hybrid DFT (HSE06) run on Li2NiNpO6 in P1 finished: sizes of the largest moments within atomic spheres (Ni) = 0.95 μB
hybrid DFT (HSE06) run on As₂CoSc in P4/nmm finished: sizes of the largest moments within atomic spheres (Co) = 1.07 μB
hybrid DFT (HSE06) run on Cl₇Rb₃U in Cm finished: sizes of the largest moments within atomic spheres (U) = 1.88 μB
hybrid DFT (HSE06) run on CoMg₅O₆ in C2/m finished: sizes of the largest moments within atomic spheres (Co) = 2.63 μB
hybrid DFT (HSE06) run on AgBaBr₅Cu in C2/c finished: sizes of the largest moments within atomic spheres (Cu) = 0.51 μB
hybrid DFT (HSE06) run on B₇Mg₃O₁₃S in I4̄c2 finished: sizes of the largest moments within atomic spheres (S) = 0.65 μB
hybrid DFT (HSE06) run on FeLi₅O₈Si₂ in C2 finished: sizes of the largest moments within atomic spheres (Fe) = 3.84 μB, sizes of the largest moments within atomic spheres (O) = 0.14 μB
hybrid DFT (HSE06) run on Ce₂EuK₃O₆ in C2/m finished: sizes of the largest moments within atomic spheres (Eu) = 6.07 μB, sizes of the largest moments within atomic spheres (Ce) = 0.87 μB